Calculated properties

crystal, space group, functional, result
HfTi3N, Amm2, PET-OMAD-S (machine-learned potential), highest Γ-point phonon frequency of the simulation cell 563.4 cm⁻¹
orthorhombic MnFe5GeGa, Amm2, SevenNet-0 (machine-learned potential), θD from elastic constants 325.4 K